Computed values

RaP8 (P-1) by DFT-r2SCAN -> computed E_g 1.08 eV
Ba2SrTeO6 (R-3) by DFT-r2SCAN -> lattice thermal conductivity κ_a at 300 K from r2SCAN BTE calculations 0.86 W/m-K, lattice thermal cond. κ_latt ∥ b (T = 300 K, r2SCAN, Boltzmann eq.) 0.86 W/m-K, r2SCAN BTE lattice thermal conductivity along c at 300 K 0.89 W/m-K, phonon mean free path at which the normalized cumulative κ_L reaches 0.5 (BTE with r2SCAN, T = 300 K) 1.4 nm, average LTC at 300 K excluding isotope scattering, from r2SCAN Boltzmann transport calculations 0.87 W/m-K, 4ph scattering rate Γ_4ph normalised by the total rate for heat-carrying modes at 300 K (BTE with r2SCAN force constants) 33.7 %
NbPd7 (Cmmm), spin-orbit: if heavy by linear response in r2SCAN -> λ_e-ph 0.19
Si7C (P-43m) by DFT-HSE06 -> cell volume per atom 17.2 Å³/atom
TiTa2C2 (C2/c) by the Boltzmann equation for a metal (r2SCAN, scaled by Ziman's formula, with PBEsol's spin-orbit correction) -> electrical resistivity due to phonon scattering at 77 K in the Ziman approximation, using r2SCAN with any correction for spin-orbit interaction 6.86 micro-ohm cm
BiInO2 (P2_1/m), (100) facet by r2SCAN+rVV10 -> surface energy σ 0.78 J/m^2
K2TeO3 (potassium tellurate(IV)) (P-3), gap: HSE06, wavelength: 589, thickness: 500 by r2SCAN with independent particles and HSE06's gap, at 589 nm -> refractive index at 589 nm (for photon energies below the direct gap) 1.73, optical birefringence at λ = 589 nm (provided ħω is below the direct bandgap) 0.108
Ba3Si6O9N4 (P3) by DFT-r2SCAN -> rigidity modulus 57 GPa, elastic modulus 143 GPa
KCoO2 (P6_3/mmc) by r2SCAN+U -> bulk modulus B 147 GPa
Ga3Se4 (Fd-3m) by DFT-r2SCAN -> formation energy per atom -0.50 eV atom⁻¹
BeSnAsP (I2_12_12_1) by G0W0 with spin-orbit coupling -> computed E_g 1.52 eV
chalcopyrite magnesium silicon arsenide (I-42d) by a photodiode's simulation (drift-diffusion, with HSE06's gap and carriers and r2SCAN's spectrum) -> bandwidth-efficiency product (BEP) 0.00 GHz
SmFeCo (Imma) by DFT-r2SCAN -> cell volume per atom 16.6 Å³/atom
ZnIn2Te4 (zinc indium telluride) (I-4) by a fit to the RPA's screening (on r2SCAN's bands) -> screening parameter 1.13 Å⁻¹
DySnO3Cl (C2/m) by DFT-HSE06 (remark: 4f levels left out) -> computed E_g 4.97 eV
CdAs2 (P-3m1) by HSE06 with spin-orbit coupling -> decrease in the HSE06 bandgap on including SOC 0.00 eV